Computed values

Na2TiO3 in Imm2 was studied in DFT (r2SCAN), where its density equals 3.383 g/cm^3, its mean nearest-neighbor separation equals 2.008 Å, its lattice parameter along the a axis equals 2.946 Å, its b-axis lattice constant equals 9.684 Å, its c-axis length equals 4.881 Å and its ⟨d⟩ from the Na site to its 6 NNs equals 2.380 Å. In experiments on Na2TiO3 (phase not stated), the density is 3.19 g/cm³.
Within r2SCAN+rVV10, MnC2N2SeS in Cm (remark: not the ground state) is found to have a density of 2.811 g/cm^3, a mean nearest-neighbor separation of 1.447 Å, a lattice parameter along the a axis of 10.78 Å, a b-axis lattice constant of 3.938 Å, a c-axis length of 6.185 Å and an interaxial angle β in the conventional cell of 101.2 degrees.
Within DFT (r2SCAN), Ag3Fe3O4 in R-3m, #166 (remark: not the ground state) is found to have a density of 5.860 g/cm^3, a mean nearest-neighbor separation of 1.948 Å, a lattice parameter along the a axis of 6.182 Å, a c-axis length of 14.26 Å and a ⟨d⟩ from the Fe site to its 2 NNs of 1.855 Å.
yttrium hypocarbide in Cmcm, #63 was studied in DFT (r2SCAN), where its density equals 4.454 g/cm^3, its mean nearest-neighbor separation equals 2.438 Å, its lattice parameter along the a axis equals 3.571 Å, its b-axis lattice constant equals 15.50 Å, its c-axis length equals 5.113 Å and its minimum Y–neighbor distance d_min equals 2.410 Å.
Within DFT (r2SCAN), Cu2HgSSeSnTe2 in Cm, #8 is found to have a density of 6.358 g/cm^3, a mean nearest-neighbor separation of 2.459 Å, a lattice parameter along the a axis of 8.476 Å, a b-axis lattice constant of 8.507 Å, a c-axis length of 7.239 Å and an interaxial angle β in the conventional cell of 125.6 degrees.
Within DFT (r2SCAN), IrMoPd2 in Cmcm, #63 is found to have a density of 14.12 g/cm^3, a mean nearest-neighbor separation of 2.660 Å, a lattice parameter along the a axis of 5.401 Å, a b-axis lattice constant of 9.719 Å, a c-axis length of 4.488 Å and a mean Ir–neighbor distance (12 nearest neighbors) of 2.751 Å.
WCu2Ni in I4/mmm was studied in DFT (r2SCAN), where its density equals 12.53 g/cm^3, its mean nearest-neighbor separation equals 2.558 Å, its lattice parameter along the a axis equals 3.753 Å, its c-axis length equals 6.953 Å and its ⟨d⟩ from the Cu site to its 12 NNs equals 2.590 Å.
PdPt3B2 in Pm was studied in DFT (r2SCAN), where its density equals 15.17 g/cm^3, its mean nearest-neighbor separation equals 2.136 Å, its mean Pd–neighbor distance (3 nearest neighbors) equals 2.200 Å and its mean Pt–neighbor distance (3 nearest neighbors) equals 2.136 Å.
Within DFT (r2SCAN), Al2Mg2Ni3Pd in I4mm, #107 is found to have a density of 5.989 g/cm^3, a mean nearest-neighbor separation of 2.524 Å, a lattice parameter along the a axis of 4.114 Å, a c-axis length of 12.62 Å, a mean Ni–neighbor distance (13 nearest neighbors) of 2.701 Å and a mean Pd–neighbor distance (13 nearest neighbors) of 2.736 Å.
Within DFT (r2SCAN), Co3Mg4PtSb4 in P-43m, #215 is found to have a density of 7.067 g/cm^3, a mean nearest-neighbor separation of 2.595 Å, a lattice parameter along the a axis of 6.079 Å, a mean Co–neighbor distance (8 nearest neighbors) of 2.613 Å and a mean Pt–neighbor distance (8 nearest neighbors) of 2.698 Å.
RuSi2Ti2 in P4/mbm, #127 was studied in DFT (r2SCAN), where its density equals 5.787 g/cm^3, its mean nearest-neighbor separation equals 2.453 Å, its lattice parameter along the a axis equals 6.154 Å, its c-axis length equals 3.834 Å and its ⟨d⟩ from the Ru site to its 4 NNs equals 2.388 Å.
Within DFT (r2SCAN), BiLaNa2S2Te2 in P2/m, #10 is found to have a density of 4.942 g/cm^3, a mean nearest-neighbor separation of 2.971 Å, a lattice parameter along the a axis of 7.580 Å, a b-axis lattice constant of 4.346 Å, a c-axis length of 7.735 Å and an interaxial angle β in the conventional cell of 109.9 degrees.
Within DFT (r2SCAN), ZrPtCu2 in P4/mmm is found to have a density of 11.21 g/cm^3, a mean nearest-neighbor separation of 2.725 Å, a lattice parameter along the a axis of 3.854 Å, a c-axis length of 4.126 Å and a ⟨d⟩ from the Zr site to its 12 NNs of 2.790 Å.
Within DFT (r2SCAN), Ag2MgS4Si in P-42m, #111 is found to have a density of 3.806 g/cm^3, a mean nearest-neighbor separation of 2.283 Å, a lattice parameter along the a axis of 5.432 Å, a c-axis length of 5.860 Å and a ⟨d⟩ from the Si site to its 4 NNs of 2.140 Å.
MgHgCdS3 in Imm2 was studied in DFT (r2SCAN), where its density equals 4.869 g/cm^3, its mean nearest-neighbor separation equals 2.502 Å, its lattice parameter along the a axis equals 4.130 Å, its b-axis lattice constant equals 4.132 Å, its c-axis length equals 17.33 Å and its ⟨d⟩ from the Cd site to its 4 NNs equals 2.543 Å.
CN4Ta3Ti2 in P3m1, #156 was studied in DFT (r2SCAN), where its density equals 11.10 g/cm^3, its mean nearest-neighbor separation equals 2.191 Å, its lattice parameter along the a axis equals 2.948 Å, its c-axis length equals 14.04 Å and its ⟨d⟩ from the Ti site to its 6 NNs equals 2.199 Å.
A15 SnZr3 was studied in DFT (r2SCAN), where its density equals 7.281 g/cm^3, its mean nearest-neighbor separation equals 2.901 Å, its lattice parameter along the a axis equals 5.635 Å and its ⟨d⟩ from the Zr site to its 14 NNs equals 3.275 Å. As measured, it has a = 5.634 Å (beta-W type, Guinier X-ray diffraction).
Na2ThAu2Te4 in C2/m was studied in DFT-PBEsol (remark: doubtful), where its density equals 7.406 g/cm^3, its lattice parameter along the a axis equals 17.01 Å, its interaxial angle β in the conventional cell equals 92.27 degrees and its ⟨d⟩ from the Na site to its 10 NNs equals 3.397 Å.
O6SeTe in Pnn2, #34 was studied in DFT (r2SCAN), where its density equals 5.394 g/cm^3, its mean nearest-neighbor separation equals 1.820 Å, its lattice parameter along the a axis equals 4.685 Å, its b-axis lattice constant equals 4.926 Å, its c-axis length equals 8.071 Å and its mean Te–neighbor distance (6 nearest neighbors) equals 1.946 Å.
SV2 in P4/nmm, #129 was studied in r2SCAN+D3(BJ), where its density equals 5.370 g/cm^3, its mean nearest-neighbor separation equals 2.396 Å, its lattice parameter along the a axis equals 3.063 Å, its c-axis length equals 8.829 Å and its ⟨d⟩ from the S site to its 9 NNs equals 2.684 Å.
Within DFT (r2SCAN), Cd4S3Se in Pmm2 is found to have a density of 4.948 g/cm^3, a mean nearest-neighbor separation of 2.558 Å, a lattice parameter along the a axis of 4.202 Å, a b-axis lattice constant of 8.409 Å, a c-axis length of 5.934 Å and a ⟨d⟩ from the Cd site to its 4 NNs of 2.573 Å.
chalcopyrite AuInTe2 was studied in DFT (r2SCAN), where its density equals 7.056 g/cm^3, its mean nearest-neighbor separation equals 2.765 Å, its lattice parameter along the a axis equals 6.440 Å, its c-axis length equals 12.87 Å and its ⟨d⟩ from the In site to its 4 NNs equals 2.835 Å.
IN3Na2 in P4/mbm, #127 was studied in hybrid DFT (HSE06), where its density equals 3.072 g/cm^3, its mean nearest-neighbor separation equals 2.069 Å, its lattice parameter along the a axis equals 5.706 Å, its c-axis length equals 7.135 Å and its ⟨d⟩ from the Na site to its 4 NNs equals 2.722 Å.
AuCuMnPt in Pmmm, #47 was studied in DFT (r2SCAN), where its density equals 14.40 g/cm^3, its mean nearest-neighbor separation equals 2.710 Å, its lattice parameter along the a axis equals 3.719 Å, its b-axis lattice constant equals 3.943 Å, its c-axis length equals 4.015 Å and its ⟨d⟩ from the Cu site to its 12 NNs equals 2.753 Å.